Computed values

hexagonal Nb3C2As [P6_3/mmc, No. 194] was studied in r²SCAN, where its absorption cross section per particle volume (C_abs/V) for a small sphere immersed in water, 400 to 700 nm equals 16 μm²/μm³ and its absorption cross section per particle volume (C_abs/V) for a small sphere immersed in water, 700 to 1350 nm equals 4.1 μm²/μm³. ScMgCuAg [F-43m] was studied in r²SCAN, where its absorption cross section per particle volume (C_abs/V) for a small sphere immersed in water, 400 to 700 nm equals 31 μm²/μm³ and its absorption cross section per particle volume (C_abs/V) for a small sphere immersed in water, 700 to 1350 nm equals 4.8 μm²/μm³. hexagonal SrAg3Zn [P6_3/mmc, No. 194] was studied in r²SCAN, where its absorption cross section per particle volume (C_abs/V) for a small sphere immersed in water, 400 to 700 nm equals 29 μm²/μm³ and its absorption cross section per particle volume (C_abs/V) for a small sphere immersed in water, 700 to 1350 nm equals 3.9 μm²/μm³. orthorhombic MgNiIn4 [Cmcm, No. 63] was studied in r²SCAN, where its absorption cross section per particle volume (C_abs/V) for a small sphere immersed in water, 400 to 700 nm equals 9.8 μm²/μm³ and its absorption cross section per particle volume (C_abs/V) for a small sphere immersed in water, 700 to 1350 nm equals 2.8 μm²/μm³. Within r²SCAN, tetragonal Ru2CrGe [P4/mmm, No. 123] is found to have an absorption cross section per particle volume (C_abs/V) for a small sphere immersed in water, 400 to 700 nm of 9.3 μm²/μm³ and an absorption cross section per particle volume (C_abs/V) for a small sphere immersed in water, 700 to 1350 nm of 2.5 μm²/μm³. cubic GdAu [Pm-3m, No. 221] was studied in r²SCAN, where its absorption cross section per particle volume (C_abs/V) for a small sphere immersed in water, 400 to 700 nm equals 30 μm²/μm³ and its absorption cross section per particle volume (C_abs/V) for a small sphere immersed in water, 700 to 1350 nm equals 6.1 μm²/μm³. Within r²SCAN, Pt7Cu2 [P-31m] is found to have an absorption cross section per particle volume (C_abs/V) for a small sphere immersed in water, 400 to 700 nm of 13 μm²/μm³ and an absorption cross section per particle volume (C_abs/V) for a small sphere immersed in water, 700 to 1350 nm of 2.4 μm²/μm³. Within r²SCAN, cubic La6Mg23Sb [Fm-3m, No. 225] is found to have an absorption cross section per particle volume (C_abs/V) for a small sphere immersed in water, 400 to 700 nm of 20 μm²/μm³ and an absorption cross section per particle volume (C_abs/V) for a small sphere immersed in water, 700 to 1350 nm of 4.2 μm²/μm³. Within r²SCAN, tetragonal Sn3As2P [I4/mmm, No. 139] is found to have an absorption cross section per particle volume (C_abs/V) for a small sphere immersed in water, 400 to 700 nm of 7.2 μm²/μm³ and an absorption cross section per particle volume (C_abs/V) for a small sphere immersed in water, 700 to 1350 nm of 4.8 μm²/μm³. La2IrSi2 [C2/m] was studied in r²SCAN, where its absorption cross section per particle volume (C_abs/V) for a small sphere immersed in water, 400 to 700 nm equals 16 μm²/μm³ and its absorption cross section per particle volume (C_abs/V) for a small sphere immersed in water, 700 to 1350 nm equals 6.2 μm²/μm³. tetragonal La2Rh3PdSb4 [P-4m2, No. 115] was studied in r²SCAN, where its absorption cross section per particle volume (C_abs/V) for a small sphere immersed in water, 400 to 700 nm equals 18 μm²/μm³ and its absorption cross section per particle volume (C_abs/V) for a small sphere immersed in water, 700 to 1350 nm equals 8.8 μm²/μm³. Within r²SCAN, Pd8P [I4/mmm] is found to have an absorption cross section per particle volume (C_abs/V) for a small sphere immersed in water, 400 to 700 nm of 16 μm²/μm³ and an absorption cross section per particle volume (C_abs/V) for a small sphere immersed in water, 700 to 1350 nm of 3.0 μm²/μm³. tetragonal YPt4In6 [I-42m, No. 121] was studied in r²SCAN, where its absorption cross section per particle volume (C_abs/V) for a small sphere immersed in water, 400 to 700 nm equals 10 μm²/μm³ and its absorption cross section per particle volume (C_abs/V) for a small sphere immersed in water, 700 to 1350 nm equals 4.1 μm²/μm³. Within r²SCAN, LaNiIrGa2 [I-4m2] is found to have an absorption cross section per particle volume (C_abs/V) for a small sphere immersed in water, 400 to 700 nm of 20 μm²/μm³ and an absorption cross section per particle volume (C_abs/V) for a small sphere immersed in water, 700 to 1350 nm of 6.1 μm²/μm³. Ca3Cu4Sb4 [P-3m1] was studied in r²SCAN, where its absorption cross section per particle volume (C_abs/V) for a small sphere immersed in water, 400 to 700 nm equals 14 μm²/μm³ and its absorption cross section per particle volume (C_abs/V) for a small sphere immersed in water, 700 to 1350 nm equals 8.4 μm²/μm³. Within r2SCAN+rVV10, SrEu2SbBr3 [P4/mmm] is found to have an absorption cross section per particle volume (C_abs/V) for a small sphere immersed in water, 400 to 700 nm of 9.4 μm²/μm³ and an absorption cross section per particle volume (C_abs/V) for a small sphere immersed in water, 700 to 1350 nm of 2.5 μm²/μm³. Ta4Ga2C [Pbam] was studied in r²SCAN, where its absorption cross section per particle volume (C_abs/V) for a small sphere immersed in water, 400 to 700 nm equals 12 μm²/μm³ and its absorption cross section per particle volume (C_abs/V) for a small sphere immersed in water, 700 to 1350 nm equals 5.1 μm²/μm³. Within r²SCAN, orthorhombic La3Pt4P4 [Immm, No. 71] is found to have an absorption cross section per particle volume (C_abs/V) for a small sphere immersed in water, 400 to 700 nm of 14 μm²/μm³ and an absorption cross section per particle volume (C_abs/V) for a small sphere immersed in water, 700 to 1350 nm of 6.9 μm²/μm³. cubic Ca6Mg2O [Fm-3m, No. 225] was studied in r²SCAN, where its absorption cross section per particle volume (C_abs/V) for a small sphere immersed in water, 400 to 700 nm equals 57 μm²/μm³ and its absorption cross section per particle volume (C_abs/V) for a small sphere immersed in water, 700 to 1350 nm equals 7.6 μm²/μm³. tetragonal SrAu2Ga2 [I4/mmm, No. 139] was studied in r²SCAN, where its absorption cross section per particle volume (C_abs/V) for a small sphere immersed in water, 400 to 700 nm equals 29 μm²/μm³ and its absorption cross section per particle volume (C_abs/V) for a small sphere immersed in water, 700 to 1350 nm equals 4.5 μm²/μm³. tetragonal Ta4FeRu3 [I4/mmm, No. 139] was studied in r²SCAN, where its absorption cross section per particle volume (C_abs/V) for a small sphere immersed in water, 400 to 700 nm equals 9.1 μm²/μm³ and its absorption cross section per particle volume (C_abs/V) for a small sphere immersed in water, 700 to 1350 nm equals 5.1 μm²/μm³. Hf2FeRh [P4/mmm] was studied in r²SCAN, where its absorption cross section per particle volume (C_abs/V) for a small sphere immersed in water, 400 to 700 nm equals 14 μm²/μm³ and its absorption cross section per particle volume (C_abs/V) for a small sphere immersed in water, 700 to 1350 nm equals 5.8 μm²/μm³. orthorhombic Mg2AuZn [Cmcm, No. 63] was studied in r²SCAN, where its absorption cross section per particle volume (C_abs/V) for a small sphere immersed in water, 400 to 700 nm equals 9.1 μm²/μm³ and its absorption cross section per particle volume (C_abs/V) for a small sphere immersed in water, 700 to 1350 nm equals 2.4 μm²/μm³. Within r²SCAN, tetragonal NdPd2O4 [I4_1/a, No. 88] is found to have an absorption cross section per particle volume (C_abs/V) for a small sphere immersed in water, 400 to 700 nm of 5.0 μm²/μm³ and an absorption cross section per particle volume (C_abs/V) for a small sphere immersed in water, 700 to 1350 nm of 15 μm²/μm³.